DFT results

With DFT-r2SCAN, we obtain for a V_Fe (q = 0) center (site 4 of 6) in Fe13Ga9 (space group C2/m, #12) (44-site supercell) a density of electronic states g(E) within roughly 0.4 eV on either side of the Fermi level of 0.506 states/eV per atom, a spin polarisation near the Fermi level of -38.50 %, a total magnetization of the cell of 63.02 μ_B and a maximum atom-resolved spin moment of 2.802 μ_B. With DFT-r2SCAN, we obtain for a Te_Al center in NiAl2O4 (nickel aluminate) (space group I4_1/amd, #141) (substituted fraction x = 1/8) a density of electronic states g(E) within roughly 0.4 eV on either side of the Fermi level of 0.164 states/eV per atom, a spin polarisation near the Fermi level of -99.97 %, a total magnetization of the cell of 7 μ_B and a maximum atom-resolved spin moment of 1.572 μ_B. With TM, we obtain for a Bi_In center (site 1 of 2) in In3Te4 (space group R-3m, #166) (substituted fraction x = 1/12) a density of electronic states g(E) within roughly 0.4 eV on either side of the Fermi level of 0.282 states/eV per atom. With optB88-vdW, we obtain for Fe2SSe (space group P4mm) a density of electronic states g(E) within roughly 0.4 eV on either side of the Fermi level of 0.708 states/eV per atom. With r2SCAN+SOC, we obtain for a V_Ti (q = 0) center (site 3 of 3) in Ti5TaAl2C4 (space group P-3m1, #164) (48-site supercell) a density of electronic states g(E) within roughly 0.4 eV on either side of the Fermi level of 0.353 states/eV per atom. With DFT (LDA), we obtain for MgNiSi (space group Pnma, #62) a density of electronic states g(E) within roughly 0.4 eV on either side of the Fermi level of 0.362 states/eV per atom. With DFT-PBEsol, we obtain for a Nb_Ti center in Ti3AlC (space group Pm-3m, #221) (substituted fraction x = 1/24) a density of electronic states g(E) within roughly 0.4 eV on either side of the Fermi level of 0.677 states/eV per atom. With DFT-HSE06, we obtain for F substituting for O (site 4 of 8) in HfNb2TiO8 (space group Pm) (1 in 16) a density of electronic states g(E) within roughly 0.4 eV on either side of the Fermi level of 0.195 states/eV per atom. With optB88-vdW, we obtain for a Zn_Al center in TiRuRhAl (space group F-43m, #216) (substituted fraction x = 1/8) a density of electronic states g(E) within roughly 0.4 eV on either side of the Fermi level of 0.247 states/eV per atom. With SOGGA11, we obtain for Ga substituting for B in AlB2-type ScB2 (space group P6/mmm) (1 in 16) a density of electronic states g(E) within roughly 0.4 eV on either side of the Fermi level of 0.321 states/eV per atom. With DFT-r2SCAN, we obtain for a Br_S center in a sheet of HfSTe (dopant: Br, 25%) a density of electronic states g(E) within roughly 0.4 eV on either side of the Fermi level of 0.351 states/eV per atom. With r2SCAN+rVV10, we obtain for a N_i (q = 0) center in CoPtNi2 (space group I-4m2, #119) (32-site supercell) a density of electronic states g(E) within roughly 0.4 eV on either side of the Fermi level of 0.936 states/eV per atom, a spin polarisation near the Fermi level of -65.40 % and a maximum atom-resolved spin moment of 2.100 μ_B. With r2SCAN+SOC, we obtain for Y2Sc2CdIn11 (space group Cm, #8) (small pair separation) a density of electronic states g(E) within roughly 0.4 eV on either side of the Fermi level of 0.399 states/eV per atom. With DFT-HSE06, we obtain for a V_Hf (q = 0) center (site 2 of 3) in Hf5Zn (space group P4/mmm, #123) (24-site supercell) a density of electronic states g(E) within roughly 0.4 eV on either side of the Fermi level of 0.789 states/eV per atom. With r2SCAN+SOC, we obtain for Ti2C (dititanium carbide) (space group I4_1/amd, #141) a density of electronic states g(E) within roughly 0.4 eV on either side of the Fermi level of 0.491 states/eV per atom. With DFT-HSE06, we obtain for a Ga_Sn center in full-Heusler NbNi2Sn (substituted fraction x = 1/8) (remark: doubtful) a density of electronic states g(E) within roughly 0.4 eV on either side of the Fermi level of 0.325 states/eV per atom. Calculations on a neutral P vacancy in In3AlN3P (space group P3m1) (32-atom cell) with DFT-PBEsol yield a density of electronic states g(E) within roughly 0.4 eV on either side of the Fermi level of 0.154 states/eV per atom. With DFT (LDA), we obtain for Y substituting for Sc in ScRh3B4 (space group P63/m) (1 in 4) a density of electronic states g(E) within roughly 0.4 eV on either side of the Fermi level of 0.191 states/eV per atom. Calculations on a C_i (q = 0) center in Tc2P3 (space group C2/m, #12) (30-site supercell) with HSEsol yield a density of electronic states g(E) within roughly 0.4 eV on either side of the Fermi level of 0.169 states/eV per atom. With DFT-HSE06, we obtain for a neutral Pt vacancy (site 1 of 4) in HfMoPt4Si6 (space group Pm) (24-atom cell) a density of electronic states g(E) within roughly 0.4 eV on either side of the Fermi level of 0.221 states/eV per atom. Calculations on a V_Al (q = 0) center (site 3 of 3) in Sr2CaAl9 (space group R-3m, #166) (48-site supercell) with BLYP yield a density of electronic states g(E) within roughly 0.4 eV on either side of the Fermi level of 0.417 states/eV per atom. Calculations on an In_Ga center in Ti3MoGa2 (space group P4/mmm, #123) (substituted fraction x = 1/8) with rMS-RPBEl yield a density of electronic states g(E) within roughly 0.4 eV on either side of the Fermi level of 0.684 states/eV per atom. With DFT-r2SCAN, we obtain for a V_Zn (q = 0) center in Zr4ZnN3 (space group P6_3/mmc, #194) (48-site supercell) a density of electronic states g(E) within roughly 0.4 eV on either side of the Fermi level of 0.425 states/eV per atom. Calculations on an Au_Mg center in MgTi4InC2 (space group P-6m2, #187) (substituted fraction x = 1/4) with DFT-HSE06 yield a density of electronic states g(E) within roughly 0.4 eV on either side of the Fermi level of 0.383 states/eV per atom.